{"formula": "Mg2Sc2MoWO8", "sg": "C2/m", "case": "+1.5% strain applied along the [010] axis", "xc": "PET-OMat-S (machine-learned potential)", "remark": "not the ground state; doubtful: it relaxed to a cell whose proportions differ from the given one's by over 8%", "strain energy [meV/atom]": 1.520, "longitudinal stress in uniaxial tension (+) or compression (−) [GPa]": 2.592}
{"formula": "C15 TaV2", "sg": "Fd-3m", "case": "-1.6% biaxial strain in the (111) plane", "xc": "PET-MAD-S 1.6 (machine-learned potential)", "strain energy [meV/atom]": 7.085, "avg. in-plane stress (+ = tension) [GPa]": -4.907}
{"formula": "Al2BP2As", "sg": "I-4m2", "case": "+2% strain applied along the [100] axis", "xc": "r2SCAN", "strain energy [meV/atom]": 3.483, "longitudinal stress in uniaxial tension (+) or compression (−) [GPa]": 3.061}
{"formula": "Ti4Ni4In2BiSb", "sg": "I-4", "case": "biaxially strained by -1% in the (001) plane", "xc": "r2SCAN", "strain energy [meV/atom]": 2.823, "avg. in-plane stress (+ = tension) [GPa]": -2.628}
{"formula": "beryllium oxide (BeO)", "sg": "F-43m", "case": "biaxially strained by +1% in the (110) plane", "xc": "r2SCAN", "strain energy [meV/atom]": 2.005, "avg. in-plane stress (+ = tension) [GPa]": 5.178}
{"formula": "Hg2GeSiAs4", "sg": "I-4", "case": "+2% [001] uniaxial strain, lateral dimensions fixed", "xc": "HSE06", "strain energy [meV/atom]": 2.920, "longitudinal stress in uniaxial tension (+) or compression (−) [GPa]": 1.751}
{"formula": "SnGeSi4", "sg": "I-4m2", "case": "biaxially strained by -2.25% in the (001) plane", "xc": "GFN1-xTB (tight binding)", "strain energy [meV/atom]": 7.948, "avg. in-plane stress (+ = tension) [GPa]": -2.436}
{"formula": "GeSe2O6", "sg": "P21/c", "case": "biaxially strained by +0.5% in the (100) plane", "xc": "r2SCAN", "strain energy [meV/atom]": 0.174, "avg. in-plane stress (+ = tension) [GPa]": 0.391}
{"formula": "BaCu2GeSe4", "sg": "I222", "case": "+1.5% biaxial strain in the (001) plane, other dimensions held", "xc": "PBEsol", "strain energy [meV/atom]": 3.033, "avg. in-plane stress (+ = tension) [GPa]": 1.263}
{"formula": "cesium copper bismuth chloride (CsCu2BiCl6)", "sg": "R-3", "case": "-3% [0001] uniaxial strain, lateral dimensions fixed", "xc": "r2SCAN", "strain energy [meV/atom]": 1.750, "longitudinal stress in uniaxial tension (+) or compression (−) [GPa]": -0.575}
{"formula": "LaNiO2", "sg": "P4/mmm", "case": "-3% biaxial strain in the (100) plane", "xc": "SevenNet-0 (machine-learned potential)", "strain energy [meV/atom]": 19.48, "avg. in-plane stress (+ = tension) [GPa]": -8.091}
{"formula": "BeCN2", "sg": "I-4m2", "case": "biaxially strained by +1.5% in the (001) plane", "xc": "PET-OMat-S (machine-learned potential)", "strain energy [meV/atom]": 2.340, "avg. in-plane stress (+ = tension) [GPa]": 2.531}
{"formula": "CsKIn2Pb2 intermetallic", "sg": "P4mm", "case": "+1.12% shear deformation between [100] and [001]", "xc": "r2SCAN", "strain energy [meV/atom]": 0.077, "tangential stress [GPa]": 0.057}
{"formula": "PoCl", "sg": "C2/m", "case": "biaxially strained by +2.25% in the (001) plane", "xc": "r2SCAN+D3(BJ)", "strain energy [meV/atom]": 5.366, "avg. in-plane stress (+ = tension) [GPa]": 1.122}
{"formula": "cubic KTaO3", "case": "+0.5% strain applied along the [110] axis", "xc": "PBEsol", "strain energy [meV/atom]": 0.248, "longitudinal stress in uniaxial tension (+) or compression (−) [GPa]": 1.421}
{"formula": "B2NP", "sg": "P-4m2", "case": "-1% uniaxial strain along [001]", "xc": "r2SCAN+D4", "strain energy [meV/atom]": 1.374, "longitudinal stress in uniaxial tension (+) or compression (−) [GPa]": -4.823}
{"formula": "CaCo2O6", "sg": "P-31m", "case": "+0.75% uniaxial strain along [11-20]", "xc": "PET-OMat-S (machine-learned potential)", "strain energy [meV/atom]": 0.295, "longitudinal stress in uniaxial tension (+) or compression (−) [GPa]": 0.967}
{"formula": "chalcopyrite MgGeP2", "case": "+2.4% [001] uniaxial strain, lateral dimensions fixed", "xc": "PBEsol", "strain energy [meV/atom]": 3.067, "longitudinal stress in uniaxial tension (+) or compression (−) [GPa]": 1.860}
{"formula": "GaAlNP", "sg": "P3m1", "case": "+3% strain applied along the [0001] axis", "xc": "HSE06", "strain energy [meV/atom]": 10.88, "longitudinal stress in uniaxial tension (+) or compression (−) [GPa]": 7.592}
{"formula": "cesium lithium bismuth bromide (CsLi2BiBr6)", "sg": "R-3", "case": "biaxially strained by -1% in the (10-10) plane", "xc": "SevenNet-0 (machine-learned potential)", "strain energy [meV/atom]": 0.419, "avg. in-plane stress (+ = tension) [GPa]": -0.179}
{"formula": "BaAl2Se2Te2", "sg": "Cccm", "case": "+2% uniaxial strain along [100], other dimensions held", "xc": "PBEsol", "strain energy [meV/atom]": 2.722, "longitudinal stress in uniaxial tension (+) or compression (−) [GPa]": 1.376}
{"formula": "rubidium tantalum fluoride (RbTaF6)", "sg": "Fm-3m", "case": "+2% strain applied along the [001] axis", "xc": "WC", "strain energy [meV/atom]": 1.188, "longitudinal stress in uniaxial tension (+) or compression (−) [GPa]": 0.635}
{"formula": "zirconium selenide (ZrSe3)", "sg": "P21/m", "case": "-1% strain applied along the [010] axis", "xc": "rVV10", "strain energy [meV/atom]": 0.884, "longitudinal stress in uniaxial tension (+) or compression (−) [GPa]": -1.121}
{"formula": "gallium aluminum nitride (GaAlN2)", "sg": "Pmc21", "case": "biaxially strained by -3% in the (001) plane", "xc": "PBEsol", "strain energy [meV/atom]": 29.75, "avg. in-plane stress (+ = tension) [GPa]": -14.76}
{"formula": "Co2Fe3 intermetallic", "sg": "C2/m", "case": "+2.4% biaxial strain parallel to (001), zero out-of-plane strain", "xc": "MEAM (force field)", "strain energy [meV/atom]": 19.00, "avg. in-plane stress (+ = tension) [GPa]": 10.31}
{"formula": "Au2AsPO8", "sg": "C2", "case": "+3.6% uniaxial strain along [010]", "xc": "PET-OMat-S (machine-learned potential)", "remark": "doubtful: it relaxed to a cell whose proportions differ from the given one's by over 8%", "strain energy [meV/atom]": 0.345, "longitudinal stress in uniaxial tension (+) or compression (−) [GPa]": 0.195}
{"formula": "SnSi3Ge6", "sg": "Cm", "case": "+2.25% shear deformation between [010] and [100]", "xc": "SevenNet-0 (machine-learned potential)", "strain energy [meV/atom]": 0.735, "tangential stress [GPa]": 0.442}
{"formula": "hexagonal-diamond Ge", "case": "-2% strain applied along the [1-100] axis", "xc": "GFN1-xTB (tight binding)", "strain energy [meV/atom]": 2.874, "longitudinal stress in uniaxial tension (+) or compression (−) [GPa]": -1.836}
{"formula": "Ga5AlP2As4", "sg": "R3", "case": "+2.4% strain applied along the [1-100] axis", "xc": "LDA", "strain energy [meV/atom]": 4.583, "longitudinal stress in uniaxial tension (+) or compression (−) [GPa]": 2.807}
{"formula": "AlZn3 intermetallic", "sg": "R-3m", "case": "biaxially strained by +1.5% in the (0001) plane", "xc": "HSE06", "remark": "doubtful: differences from other cells or methods may come from unequal k-meshes, smearings or other settings", "strain energy [meV/atom]": 3.187, "avg. in-plane stress (+ = tension) [GPa]": 2.175}
{"formula": "wurtzite MgSe", "case": "biaxially strained by -3% in the (10-10) plane", "xc": "r2SCAN", "strain energy [meV/atom]": 10.54, "avg. in-plane stress (+ = tension) [GPa]": -2.128}
{"formula": "In2AlP2As", "sg": "P3m1", "case": "biaxially strained by +0.5% in the (0001) plane", "xc": "PET-OMat-S (machine-learned potential)", "strain energy [meV/atom]": 0.552, "avg. in-plane stress (+ = tension) [GPa]": 0.676}